Task: estimate the DFT-r2SCAN result for F-43m GaSb with [Mg_Ga] = 1.1×10²¹ cm⁻³ (6.25% of Ga sites) (ordered neutral dopants, lattice constants fixed at pristine r2SCAN+rVV10 values) (remark: not checked against measurements).
Answer: spin–orbit coupling (SOC) contribution to the depth of EF below the valence band top for the pure host with rigid bands at the same hole density 0.197 eV

Q: What does r2SCAN+rVV10//rev-vdW-DF2 give for HN(CH3)2 on Al-terminated NiAl(100) (remark: the same calculation in rev-vdW-DF2 missed its lab check)?
A: The binding energy to the surface (negative if bound) is -1.52 eV and the formation energy relative to CH4(g), NH3(g) and H2(g) is 0.59 eV.

Task: estimate the r2SCAN ΔSCF on r2SCAN+rVV10 geometries result for a C atom (bonded to 3 H and In; one of 2 alike) of intact adsorbed InMe2(OiPr) on α-cristobalite SiO2(101) with 4.9 single silanols per nm² (coverage 0.61 per nm²) (remark: not checked against measurements; at best metastable, as a reacted form is lower).
Answer: core-level C 1s binding-energy shift (relative to C bonded to 3 H and In in gaseous InMe2(OiPr)) -0.47 eV, initial-state part of the C 1s shift (relative to C bonded to 3 H and In in gaseous InMe2(OiPr)) 0.25 eV and final-state (screening) part of the C 1s shift (relative to C bonded to 3 H and In in gaseous InMe2(OiPr)) -0.72 eV

Task: estimate the DFT-PBEsol result for Pd_6 on single-layer MoTe2 (most stable configuration found, no reaction with the surface) (remark: the same calculation in r2SCAN+rVV10 missed its lab check).
Answer: average adatom–adatom binding energy per atom of the cluster, isolated-adatom reference (positive = attractive) 0.24 eV, energy required to detach a single atom from the cluster onto the bare surface as an isolated adatom 0.49 eV, formation energy per metal atom (reference: bulk metal) 1.25 eV and mean adsorption energy per atom relative to free atoms (positive = exothermic) 3.19 eV

Task: estimate the DFT-PBEsol result for (100) cleavage through a layer of interstitial H in Fe [Im-3m] (H coverage 3.22 atoms nm⁻² or 1 per 4 primitive 1×1 cells, no net cell charge, cleavage through a 1.39 Å interlayer gap).
Answer: E_seg per H atom (bulk → relaxed cleavage surface, negative values weaken cohesion) -0.81 eV and change in relaxed work of separation ΔW_sep/W_sep,0 relative to the pure crystal -6.7 %

Task: estimate the r2SCAN+rVV10 result for a RuAl(110)/FE-Hf0.5Zr0.5O2(001) (Pca2_1)/RuAl(110) junction at zero bias (short circuit) (8 cation monolayers, ordered alloy, CsCl-type RuAl adapted to the film's in-plane lattice, sharp single-domain model, polarization taken relative to cubic fluorite, top interface with 1/2 additional N per outermost cation, polarization pointing from the top interface toward the bottom) (remark: the same calculation in HSE06 missed its lab check).
Answer: electron SBH at the interface on the tail side of the polarization vector 1.76 eV, Schottky barrier for electrons ΦBn (P toward the contact) 1.68 eV, hole injection barrier at the electrode from which the polarization points away 2.86 eV and hole barrier height for polarization directed toward the interface 2.93 eV

Task: estimate the PBE0-D3(BJ)/SMD//B3LYP-D4 result for the aqueous cleavage of the Si-O bond of Si(OH)3-OSi(OSiH3)3 (a cluster model of SiO2) by water (3 further explicit waters, in pure water, an alternative to the lowest path found, associative path) (remark: this method missed its lab check).
Answer: free energy of activation ΔG_act (25 °C, max. rise from reactants or any prior minimum) 76.8 kJ mol⁻¹

Q: What does DFT-HSE06 give for a NH2-treated Si dangling bond (N3 back-bonded) near the Si3N4/GaN interface on the polar faces (1.0 Å inside the a-Si3N4 layer, measured from interface 2 with the N-face (000-1) of GaN) (remark: one site in one model)?
A: The total spin magnetization in charge state +1 is 1 μ_B and the highest Hirshfeld atomic spin density, on N, q = +1 is 0.75 μ_B.

Task: estimate the harmonic transition-state theory on RPBE//rev-vdW-DF2 result for the reaction Si2H6* → SiH3SiH2* + H* on Si-terminated PtSi(011) (axes b < a < c) precovered with 3.8 CH2CHCH2 per nm² (surface cell area 1.58 nm²) (remark: the saddle has no imaginary mode on a rigid slab; the barrier may be too low, as DFT didn't follow the whole path; the reactant is unbound in this method, so this means little).
Answer: log10(k1/s⁻¹), forward step, T = 200 °C -1.0, log10(k1/s⁻¹), forward step, T = 300 °C 1.1 and log10(k1/s⁻¹), forward step, T = 400 °C 2.5

Task: estimate the HISS result for vanadium (V, which isn't a vacancy) on La's site in hexagonal La2O3 [P-3m1] (net spin 3 μB at charge -1 and 4 μB at charge -2, in a metastable form at charge -1) (remark: it has rearranged away from the named sites).
Answer: ΔQ (-1/-2) 2.95 amu^½ Å and maximum atomic displacement between charge states -1 and -2 0.27 Å

Task: estimate the r2SCAN-D4/SMD//B3LYP-D4 result for Si-C bond breaking by H3PO4 in the water-solvated Si(OSiH3)(OH)2-CH3 cluster model of a low-permittivity organosilicate (with 3 extra water molecules treated explicitly, 1 mol L⁻¹ etchant, direct pathway involving no adduct) (remark: this method missed its lab check; the change with temperature is unreliable; a lower path may exist).
Answer: log10 of the pseudo-first-order Eyring rate constant per bond in s⁻¹ at 80 °C and 1 mol/L etchant -13.2 and log10 of the pseudo-first-order Eyring rate constant per bond in s⁻¹ at 160 °C and 1 mol/L etchant -10.4

Task: estimate the binary-encounter-Bethe (BEB) theory on G0W0 levels//ωB97X-D3(BJ) result for gaseous RuH(CO)3 (name: tricarbonylhydridoruthenium) (remark: not checked against measurements).
Answer: total ionization cross section at an incident electron energy of 10 eV 0.233 Å², total ionization cross section at an incident electron energy of 12 eV 1.15 Å², total ionization cross section at an incident electron energy of 15 eV 2.51 Å², total ionization cross section at an incident electron energy of 20 eV 5.35 Å², total ionization cross section at an incident electron energy of 30 eV 10.0 Å² and total ionization cross section at an incident electron energy of 50 eV 14.1 Å²

Task: estimate the harmonic transition-state theory on RPBE//rev-vdW-DF2 result for the reaction H2* → 2 H* on Al-terminated D023-ZrAl3(110) (remark: DFT didn't follow the whole path).
Answer: log10(k1/s⁻¹), forward step, T = 200 °C 3.7, log10(k1/s⁻¹), forward step, T = 300 °C 4.7, log10(k1/s⁻¹), forward step, T = 400 °C 5.4, 300 °C reverse rate constant per site at unit coverages, log10(k/s⁻¹) 4.5 and log10 γ at 300 °C, γ = reaction probability per gas-surface collision -7.3

Q: What does rev-vdW-DF2 give for the band of the rock of NH2 bonded to Si (3 modes per cell) at the reacting site before the step N-H* + HfCp(NMe2)3 → N-Hf(C5H5)(NMe2)2* + HNMe2 on β-Si3N4(0001) (NH2: 6.0 nm⁻², NH: 6.0 nm⁻²) (cell area 1.5 nm²) (remark: not checked against measurements)?
A: The infrared band strength per cell for out-of-plane polarisation is 3.6 km/mol.

Task: estimate the transition-state theory on HSE06-D3(BJ)//r2SCAN+rVV10 result for the reaction O-SnBr3* + H2O → O-SnBr2(OH)* + HBr (co-reactant's ligand exchange; following O-H* + SnBr4 → O-SnBr3* + HBr; the grafted Sn is bonded to three O of the surface) on amorphous InGaZnO4 with 6.9 OH per nm² (1.16 nm² cell) (remark: r2SCAN+rVV10 missed its lab check on barriers; a lower path may exist; one patch of a glass that a learned potential made; other bonds change too; the barrier may be largely the molecule's release from another site; the products lie above the transition state; the saddle may be that of another motion).
Answer: log10 r (r in s⁻¹ per free site), from the gas phase at 1 Torr and 300 °C -1.9, log10 r (r in s⁻¹ per free site), from the gas phase at 1 Torr and 400 °C -1.2, log10(k/s⁻¹) from the adsorbed state at 100 °C -8.1, log10(k/s⁻¹) from the adsorbed state at 200 °C -3.5, log10(k/s⁻¹) from the adsorbed state at 300 °C -0.5 and log10(k/s⁻¹) from the adsorbed state at 400 °C 1.6

Q: What does r2SCAN ΔSCF on r2SCAN+rVV10 geometries give for a C atom (bonded to 3 H and C) of intact adsorbed BuNH2 on pristine tungsten (110) substrate (θ = 0.88 nm⁻²) (remark: not checked against measurements; the hole is probably overscreened in this small cell)?
A: The core-level C 1s binding-energy shift (relative to C bonded to 3 H and C in gaseous BuNH2, after adding the adsorbate-free surface's work function) is -0.77 eV and the final-state (screening) part of the C 1s shift (relative to C bonded to 3 H and C in gaseous BuNH2, after adding the adsorbate-free surface's work function) is -1.81 eV.